Compound & Method & Remark & Result \\
\hline
Si(111) contacted by ScSi, with Y segregation & r²SCAN with HSE06 band edges & this method failed its lab check & Schottky barrier Φ$_{n}$ 0.40 eV; Schottky barrier Φ$_{p}$ 0.72 eV \\
3C-SiC(110) contacted by MgAu & r²SCAN with HSE06 band edges & this method failed its lab check & Schottky barrier Φ$_{n}$ 0.99 eV; Schottky barrier Φ$_{p}$ 1.23 eV \\
Bi(0001) on an orthorhombic perovskite-type NaTaO$_{3}$(001) substrate & r²SCAN+rVV10 with HSE06 band edges & - & Schottky barrier Φ$_{n}$ 0.22 eV \\
InAlAs$_{2}$(110) contacted by NiSi & r²SCAN with HSE06 band edges & this method failed a lab check: a barrier's change between two contacts on one III–V crystal; this method failed a lab check: a barrier's change between two nitrides or other such compounds on Si or Ge & Schottky barrier Φ$_{n}$ 0.38 eV; Schottky barrier Φ$_{p}$ 0.98 eV \\